Calculated properties

According to r²SCAN+D4, SbI3 (space group P63/mmc) has an electron effective mass for density of states calculations of 8.24 m₀, a minimum CB to CB+1 separation ΔE_min around the CBM of 0.00 eV, an effective electron mass mn* in the direction of lowest mass of 0.46 m₀, a heaviest principal electron mass of 16.84 m₀, an interband spacing to the next-higher band at the electron band edge of 0.00 eV and a hole DOS mass of 2.92 m₀.
At the r²SCAN+rVV10 level, BaSnS2 (space group P2_1/c) shows an electron effective mass for density of states calculations of 2.34 m₀, an effective electron mass mn* in the direction of lowest mass of 0.23 m₀, a heaviest principal electron mass of 1.65 m₀, an interband spacing to the next-higher band at the electron band edge of 0.24 eV, a hole DOS mass of 1.66 m₀ and a lowest hole effective mass in any crystal direction of 0.62 m₀.